DFT-r2SCAN gives PtPdGe₂ (space group No. 99) (initial symmetry P4mm) a density of states at the Fermi energy of 0.150 states/eV per atom.
DFT (LDA) gives 1T-PtTe₂ a density of states at the Fermi energy of 0.445 states/eV per atom.
DFT-PBEsol predicts that ZnGeO₃ (space group No. 8) has a density of states at the Fermi energy of 0.026 states/eV per atom.
LAK gives VMoSi₂ (space group No. 65) a density of states at the Fermi energy of 0.685 states/eV per atom and a Fermi velocity averaged over the Fermi surface of 5.315 10⁵ m/s.
PW91 predicts that PbSn₂In₃Li₂ (space group No. 47) (under biaxial strain of +0.75% in the (001) plane) has a density of states at the Fermi energy of 0.440 states/eV per atom and a direction-averaged in-plane stress σip (positive for tension) of 0.126 GPa.
DFT-PBEsol gives ZnSnTe₂ (space group No. 59) (external pressure of 4 GPa) a density of states at the Fermi energy of 0.344 states/eV per atom.
DFT-r2SCAN predicts that BiGaAu₂Gd₂ (space group No. 187) has a density of states at the Fermi energy of 0.478 states/eV per atom, a spin polarisation of the electronic states near the Fermi level of 19.90 % and a largest local magnetic moment (spin contribution) of 7.221 Bohr magnetons.
DFT-PBE predicts that PtPdGeSi (space group No. 6) (external pressure of 10 GPa) has a density of states at the Fermi energy of 0.243 states/eV per atom.